DFT results

crystal, symmetry, case, theory, remark, result
Sr₄Ga₃Ge, "Pmm2, No. 25", -, r²SCAN+D3(BJ), -, density of states N(E) averaged over approximately EF ± 0.4 eV 0.604 states/eV per atom
Ag3AsS4, I-42m, -, RS-DDH, -, computed widest gap in the density of states around EF 1.400 eV; computed electronic gap between occupied and empty levels 1.400 eV
IrAl₆Si₂, "P31m, No. 157", -, WC, doubtful, density of states N(E) averaged over approximately EF ± 0.4 eV 0.271 states/eV per atom
FeAs₂O, "Pmc2₁, No. 26", "neutral O self-interstitial (Oᵢ), simulation box of 32 atoms", SOGGA, doubtful, computed widest gap in the density of states around EF 0.285 eV